Computed values

According to r2SCAN+U+rVV10, C6H20CuMnO16 in P-1 has a Nv at 300 K of 8.5e+20 cm⁻³, a valence-band separation Ev1 − Ev2 within the VBM spin channel of 0.01 eV and a magnitude of the VBM offset between spin channels of 0.38 eV.
According to r2SCAN, Eu3Y(PO4)4 in Cm has a Nv at 300 K of 2e+21 cm⁻³, a valence-band separation Ev1 − Ev2 within the VBM spin channel of 0.00 eV and a magnitude of the VBM offset between spin channels of 0.18 eV.
At the r2SCAN+rVV10 level, CsEuBrCl2 in P4/mbm shows a Nv at 300 K of 1.1e+21 cm⁻³ and a valence-band separation Ev1 − Ev2 within the VBM spin channel of 0.00 eV.
At the r2SCAN+U level, CsCrF6 in R-3m shows a Nv at 300 K of 1.4e+21 cm⁻³, a valence-band separation Ev1 − Ev2 within the VBM spin channel of 1.23 eV and a magnitude of the VBM offset between spin channels of 1.36 eV.
According to r2SCAN+rVV10, Cs3NaNp3S8 in R-3m has a Nv at 300 K of 1.8e+20 cm⁻³, a valence-band separation Ev1 − Ev2 within the VBM spin channel of 0.01 eV and a magnitude of the VBM offset between spin channels of 0.04 eV.
According to r2SCAN, K3EuSi3O8(OH)2 in Pnma has a Nv at 300 K of 5.7e+20 cm⁻³, a valence-band separation Ev1 − Ev2 within the VBM spin channel of 0.00 eV and a magnitude of the VBM offset between spin channels of 0.76 eV.
At the r2SCAN+U level, Na2NiMnO4 in P2/m shows a Nv at 300 K of 5.9e+19 cm⁻³, a valence-band separation Ev1 − Ev2 within the VBM spin channel of 0.80 eV and a magnitude of the VBM offset between spin channels of 0.92 eV.
At the r2SCAN+U level, NaV3O6 in P-1 shows a Nv at 300 K of 3.3e+20 cm⁻³, a valence-band separation Ev1 − Ev2 within the VBM spin channel of 0.00 eV and a magnitude of the VBM offset between spin channels of 2.22 eV.